Calculated properties

When Hf-site Mg neighboring O-site S in monoclinic hafnia (charge +1, spin 1/2, on the O site with 3 Hf at a mean 2.08 Å, about C1 symmetry, nucleus: O with 1 S at 1.61 Å, 2 Hf at 2.15 to 2.31 Å and 1 Mg at 2.47 Å, 1.61 Å from the atom with the most spin) is calculated with DFT-HSE06 (remark: this charge is never the stable one), the principal component of A(¹⁷O) with the smallest absolute value is 8.52 MHz, the intermediate-magnitude principal value of the ¹⁷O hyperfine tensor is 10.1 MHz, the oxygen-17 hyperfine interaction tensor eigenvalue farthest from zero is -51.9 MHz and the core correction A_1c to the ¹⁷O Fermi-contact hyperfine coupling is 15.9 MHz.
When Al-site Mg neighboring Al-site Mg in α-aluminum oxide in R-3c, No. 167 (charge +1, spin 3/2, about C1 symmetry, nucleus: O with 2 Al at 1.83 to 1.97 Å and 2 Mg at 1.99 to 2.28 Å, with the most spin, mean of 2 alike) is calculated with DFT-HSE06 (remark: the ground state is unsure), the principal component of A(¹⁷O) with the smallest absolute value is 21.9 MHz, the intermediate-magnitude principal value of the ¹⁷O hyperfine tensor is 22.5 MHz, the oxygen-17 hyperfine interaction tensor eigenvalue farthest from zero is -87.1 MHz and the core correction A_1c to the ¹⁷O Fermi-contact hyperfine coupling is 30.7 MHz.